Simulation summary

A copper-for-gallium substitution (CuGa) in 3C-GaP (charge 0, spin 1, about C3v symmetry, nucleus: P with 1 Cu at 2.27 Å and 3 Ga at 2.34 Å, 2.27 Å from the atom with the most spin) was studied in DD-PBE0 on HSE06 geometries (remark: sensitive to the k-mesh), where its Voronoi spin population of the atom equals 0.045 electrons.
A pair made of a lanthanum-for-hafnium substitution and a zirconium-for-hafnium substitution (LaHf–ZrHf) in monoclinic HfO2 (charge +1, spin 1, about C1 symmetry, nucleus: La with 7 O at 2.31 to 2.42 Å, part of the defect, 2.34 Å from the atom with the most spin) was studied in HSE06, where its Voronoi spin population of the atom equals 0.038 electrons, its l = 0 projected spin population in the atom's PAW sphere equals 0.005 electrons, its p-orbital spin population in the atom's PAW sphere equals 0.026 electrons, its integrated d spin density inside the atomic PAW sphere equals 0.003 electrons and its Nf↑ − Nf↓ in the atom's PAW sphere equals 0.005 electrons.
Al on Ga's site next to Zn on Ga's site in wurtzite GaN in P63mc (charge 0, spin 1/2, about C1 symmetry, nucleus: Ga with 4 N at 1.95 Å, 5.04 Å from the atom with the most spin) was studied in PBEsol on HSE06 geometries, where its Voronoi spin population of the atom equals 0.003 electrons.
Within r²SCAN on HSE06 geometries, a tin-for-lanthanum substitution (SnLa) in A-type La2O3 (charge -2, spin 1/2, about C1 symmetry, nucleus: La with 7 O at 2.34 to 3.05 Å, 3.67 Å from the atom with the most spin) (remark: this charge is never the stable one) is found to have a Voronoi spin population of the atom of 0.050 electrons.
S on C's site next to a vacancy of C in C in Fd-3m (charge -1, spin 1/2, about D3d symmetry, nucleus: C with 4 C at 1.54 to 1.56 Å, 3.13 Å from the atom with the most spin, mean of 6 alike) was studied in r²SCAN on HSE06 geometries, where its Voronoi spin population of the atom equals 0.016 electrons.
A pair made of a copper-for-zinc substitution and a lithium-for-zinc substitution (CuZn–LiZn) in zincite (ZnO) (charge -1, spin 1/2, about Cs symmetry, nucleus: Cu with 4 O at 1.86 to 2.02 Å, part of the defect and with the most spin) was studied in r²SCAN on HSE06 geometries, where its Voronoi spin population of the atom equals 0.694 electrons.
A tungsten-for-gallium substitution (WGa) in InGaZnO4 in P2/m, monoclinic (Ga and Zn ordered in rows, charge +2, spin 1/2, about Cs symmetry, nucleus: W with 5 O at 1.84 to 2.11 Å, part of the defect and with the most spin) was studied in HSE06 (remark: sensitive to the k-mesh), where its Voronoi spin population of the atom equals 0.721 electrons, its l = 0 projected spin population in the atom's PAW sphere equals 0.050 electrons, its p-orbital spin population in the atom's PAW sphere equals 0.002 electrons, its integrated d spin density inside the atomic PAW sphere equals 0.700 electrons and its Nf↑ − Nf↓ in the atom's PAW sphere equals 0.001 electrons.
Within r²SCAN on HSE06 geometries, a pair made of an aluminum-for-hafnium substitution and a tantalum-for-hafnium substitution (AlHf–TaHf) in HfZrO4 in Pc, monoclinic (polar orthorhombic phase, Hf and Zr in alternate (001) planes, charge -1, spin 1/2, about C1 symmetry, nucleus: Zr with 7 O at 2.02 to 2.31 Å, 3.43 Å from the atom with the most spin) is found to have a Voronoi spin population of the atom of 0.018 electrons.